First-principles data

[r2SCAN meta-GGA] Pb4Sn2Se3Te3 (P1), neutral Cu interstitial, 24-atom cell, from the pure elements: energy of formation = 1.3 eV
[SevenNet-l3i5+D3(BJ) (machine-learned potential)] Al7As5Sb2 (#160), neutral Al vacancy (V_Al) (site 6 of 7), vs. pure elements, 42 atoms/cell: energy of formation = 0.8 eV